Simulation summary

Formula & Case & Theory & Remark & Result \\
\hline
bare Cu(111) & Cl atom (bonded to B) of intact adsorbed BCl2, coverage 1.14 per nm² & RPBE ΔSCF on r2SCAN+rVV10 geometries & not checked against measurements & Cl 2p3/2 XPS chemical shift referenced to Cl bonded to H in the free HCl molecule after addition of the adsorbate-free surface's work function -3.69 eV \\
hydroxylated α-Al2O3(0001), with 15.3 bridging OH per nm² & Cl atom (in Cl3Ti; bonded to Ti; accepting an H bond from O; Cl-Ti 2.27 Å; one of 2 alike) of the adsorbed product of the step O-H* + TiCl4 → O-TiCl3* + HCl, coverage 0.73 per nm² & r2SCAN ΔSCF on r2SCAN+rVV10 geometries & not checked against measurements; the product may have lower forms & Cl 2p3/2 XPS chemical shift referenced to the Cl atom bonded to Ti in the free TiCl$_4$ molecule -3.42 eV; initial-state contribution to the chlorine 2p3/2 chemical shift from chlorine bonded to titanium in TiCl$_4$ vapour -2.50 eV; Cl 2p3/2 final-state shift (screening part only) vs. Ti-bonded Cl in TiCl$_4$(g) -0.92 eV \\
dimerized Si(100) (2×1) fully covered by NH$_2$/H pairs, one per dimer, with the NH$_2$ groups in line along one side of the row & Cl atom (bonded to Si; accepting an H bond from N) of intact adsorbed SiHCl3, surface coverage 0.85 nm⁻² & HSE06 ΔSCF on r2SCAN+rVV10 geometries & not checked against measurements & Cl 2p3/2 XPS chemical shift referenced to the Cl atom bonded to Si in the free SiHCl$_3$ molecule -3.77 eV \\
pristine Mo(110) & Cl atom (bonded to 3 Mo of the surface) of reacted HCl (split into Cl (on Mo) and H (on Mo)), surface coverage 0.89 nm⁻² & RPBE ΔSCF on r2SCAN+rVV10 geometries & not checked against measurements; other products may be lower & Cl 2p3/2 XPS chemical shift referenced to Cl bonded to H in the free HCl molecule after addition of the adsorbate-free surface's work function -3.53 eV \\
bare (111) slab of bixbyite-phase In$_2$O$_3$ & Cl atom (in ClMoO2; bonded to Mo) of the adsorbed product of the step MoO2Cl2 → MoO2Cl* + Cl*, surface coverage 0.56 nm⁻² & PBEsol ΔSCF on r2SCAN+rVV10 geometries & not checked against measurements; the product may have lower forms & Cl 2p3/2 XPS chemical shift referenced to the Cl atom bonded to Mo in the free MoO$_2$Cl$_2$ molecule -1.41 eV \\
clean (100) surface of TiN & Cl atom (bonded to Ti of the surface) of reacted SiH2Cl2 (split into ClH2Si (on Ti) and Cl (on Ti)), surface coverage 0.86 nm⁻² & r2SCAN ΔSCF on r2SCAN+rVV10 geometries & not checked against measurements; other products may be lower & Cl 2p3/2 XPS chemical shift referenced to Cl bonded to Si in the free SiH$_2$Cl$_2$ molecule after addition of the adsorbate-free surface's work function -5.73 eV; Cl 2p3/2 initial-state shift vs. Si-bound Cl in SiH$_2$Cl$_2$(g), adsorbate-free surface work function added -3.01 eV; Cl 2p3/2 core-level shift minus its initial-state part, both relative to Cl bonded to Si in gas-phase SiH$_2$Cl$_2$ and with the adsorbate-free surface work function added -2.72 eV \\
bare Ir(111) & Cl atom (in Cl2Si; bonded to Si) of reacted SiHCl3 (split into Cl2Si (on Ir), H (on Ir) and Cl (on Ir)), coverage 0.98 per nm² & RPBE ΔSCF on r2SCAN+rVV10 geometries & not checked against measurements; other products may be lower & Cl 2p3/2 XPS chemical shift referenced to Cl bonded to Si in the free SiHCl$_3$ molecule after addition of the adsorbate-free surface's work function -2.05 eV \\
bare Ru(0001) & Cl atom (bonded to 3 Ru of the surface) of reacted SiMe3Cl (split into C3H9Si (on Ru) and Cl (on Ru)), coverage 0.99 per nm² & r2SCAN ΔSCF on r2SCAN+rVV10 geometries & not checked against measurements; other products may be lower & core-level Cl 2p3/2 binding-energy shift (relative to Cl bonded to Si in gaseous SiMe3Cl, after adding the adsorbate-free surface's work function) -1.35 eV; initial-state part of the Cl 2p3/2 shift (relative to Cl bonded to Si in gaseous SiMe3Cl, after adding the adsorbate-free surface's work function) 2.03 eV; final-state (screening) part of the Cl 2p3/2 shift (relative to Cl bonded to Si in gaseous SiMe3Cl, after adding the adsorbate-free surface's work function) -3.38 eV \\